DFT results

Within r²SCAN, Pt3In2Se2 (R-3m) is found to have a theoretical density of 11.56 g/cc, a signed distance to the hull of all other phases (positive above) of 145 meV per atom, a cohesive energy of the solid of 4.26 eV per atom and an electronic density of states at the Fermi level N(EF) of 0.39 per eV per atom.

Within r²SCAN, GeSi₇C₈ (Pmm2) is found to have a theoretical density of 3.60 g/cc, a signed distance to the hull of all other phases (positive above) of 50 meV per atom and a cohesive energy of the solid of 6.30 eV per atom.

KI (P63/mmc) was studied in r2SCAN+rVV10, where its theoretical density equals 2.56 g/cc and its cohesive energy of the solid equals 2.79 eV per atom. Measurements on KI (Fm-3m) find a density of 3.127 g/cm³ (single crystal) and a cohesive energy of 125.1 kcal/mol, or 2.712 eV per atom.

Sn₅Te₄Se (I4/m) was studied in r2SCAN+rVV10, where its theoretical density equals 6.39 g/cc, its signed distance to the hull of all other phases (positive above) equals 21 meV per atom, its cohesive energy of the solid equals 3.31 eV per atom and its electronic density of states at the Fermi level N(EF) equals 0.01 per eV per atom.

Be₃CoSe₄ (beryllium cobalt selenide) (I4̄2m) was studied in r²SCAN, where its theoretical density equals 4.56 g/cc, its signed distance to the hull of all other phases (positive above) equals 26 meV per atom and its cohesive energy of the solid equals 4.03 eV per atom.

Rh₄Pd₆CdSi₅ (rhodium palladium cadmium silicide) (Pm) was studied in PBEsol, where its theoretical density equals 9.68 g/cc, its signed distance to the hull of all other phases (positive above) equals 63 meV per atom and its electronic density of states at the Fermi level N(EF) equals 0.24 per eV per atom.

kesterite Cu₂MgSnSe₄ was studied in r²SCAN, where its theoretical density equals 5.07 g/cc, its signed distance to the hull of all other phases (positive above) equals 21 meV per atom and its cohesive energy of the solid equals 3.47 eV per atom. As measured, Cu2MgSnSe4 (tetragonal, I-42m) has a density of 5.197 g/cm³ (polycrystal, calculated from X-ray cell).

Within r2SCAN+U, Ba₂CoB₆O₁₂ (R3̄) is found to have a theoretical density of 4.07 g/cc and a signed distance to the hull of all other phases (positive above) of 2 meV per atom.

Ni4BeSi (C2/m) was studied in r²SCAN, where its theoretical density equals 7.57 g/cc, its signed distance to the hull of all other phases (positive above) equals 70 meV per atom, its cohesive energy of the solid equals 4.89 eV per atom and its electronic density of states at the Fermi level N(EF) equals 0.46 per eV per atom.

LiIrIn₂ intermetallic (Fm3̄m) was studied in r2SCAN+rVV10, where its theoretical density equals 10.60 g/cc, its signed distance to the hull of all other phases (positive above) equals -25 meV per atom, its cohesive energy of the solid equals 4.02 eV per atom and its electronic density of states at the Fermi level N(EF) equals 0.35 per eV per atom.

BaCu₆O₄ (barium copper oxide) (Pnna) was studied in r2SCAN+U, where its theoretical density equals 5.80 g/cc and its signed distance to the hull of all other phases (positive above) equals 8 meV per atom.

LiGaN (lithium gallium nitride) (P3̄m1) was studied in r²SCAN, where its theoretical density equals 4.74 g/cc, its signed distance to the hull of all other phases (positive above) equals 65 meV per atom and its cohesive energy of the solid equals 3.62 eV per atom.